NbW5Mo4 (P4/mmm) was studied in EV93 (remark: doubtful), where its average DOS within approximately ±0.2 eV of the Fermi level equals 0.555 states/eV per atom. Within DFT-HSE06, the (110) surface of BaYPt2 (P4/mmm) (7.5 Å film) (remark: doubtful) is found to have an average DOS within approximately ±0.2 eV of the Fermi level of 0.358 states/eV per atom. Within DFT-PBEsol, Ag4Sn (I4/m) is found to have an average DOS within approximately ±0.2 eV of the Fermi level of 0.264 states/eV per atom, a Hill-averaged shear modulus GH of 26.95 GPa, a polycrystalline Young's modulus (Hill) of 74.49 GPa, a C11 of 135.2 GPa, a C12 of 90.23 GPa and a C13 of 92.58 GPa. Within DFT-PBEsol, the (101) surface of TaMo3 (P4/nmm) (9.2 Å thick film) is found to have an average DOS within approximately ±0.2 eV of the Fermi level of 0.828 states/eV per atom. The (100) surface of VSiSb (P4/nmm) (7.0 Å thick film) was studied in DFT-HSE06, where its average DOS within approximately ±0.2 eV of the Fermi level equals 0.165 states/eV per atom, its spin polarization P close to the Fermi level equals -71.68 % and its maximum spin magnetic moment on a single atom equals 2.012 μB. Within DFT (LDA), the (100) surface of Zr2ZnAl (I4/mmm) (8.6 Å film) is found to have an average DOS within approximately ±0.2 eV of the Fermi level of 0.940 states/eV per atom. The (10-10) surface of TiNi2Si6 (P-3m1) (9.6 Å thick film) was studied in HSEsol, where its average DOS within approximately ±0.2 eV of the Fermi level equals 0.266 states/eV per atom. Within DFT-HSE06, a (110) film of Ti4FeNi (approx. thickness 8 Å, Co instead of the outermost Fe) is found to have an average DOS within approximately ±0.2 eV of the Fermi level of 0.773 states/eV per atom. Within DFT-r2SCAN, the (100) surface of LaPd2Sn2 (C2/m) (8.4 Å film) is found to have an average DOS within approximately ±0.2 eV of the Fermi level of 0.747 states/eV per atom. Within HISS+SOC, ZrGe (zirconium monogermanide) (Pnma) is found to have an average DOS within approximately ±0.2 eV of the Fermi level of 0.162 states/eV per atom. The (100) surface of CaLa2Ru (C2/m) (12.6 Å film) was studied in DFT-r2SCAN, where its average DOS within approximately ±0.2 eV of the Fermi level equals 0.737 states/eV per atom. Within MS-PBEl, the (311) surface of L12 TaIr3 (7.0 Å thick film) is found to have an average DOS within approximately ±0.2 eV of the Fermi level of 0.929 states/eV per atom. A (100) film of SrAg5In (approx. thickness 7 Å, Li instead of the outermost Ag) was studied in DFT-HSE06, where its average DOS within approximately ±0.2 eV of the Fermi level equals 0.381 states/eV per atom. Within DFT-r2SCAN, the (010) surface of AgGa4Al3 (C2/m) (4.3 Å thick film) (remark: doubtful) is found to have an average DOS within approximately ±0.2 eV of the Fermi level of 0.375 states/eV per atom. Within PBEsol+U, a (001) film of MgY2Se3 (around 9 Å in thickness, indices relative to the ordered structure's axes, outermost Y exchanged for Dy) is found to have an average DOS within approximately ±0.2 eV of the Fermi level of 1.462 states/eV per atom, a spin polarization P close to the Fermi level of -73.60 % and a maximum spin magnetic moment on a single atom of 4.382 μB. The (101) surface of MgPd5Ag4 (P4/mmm) (12.3 Å thick film) was studied in DFT-PBEsol, where its average DOS within approximately ±0.2 eV of the Fermi level equals 0.384 states/eV per atom.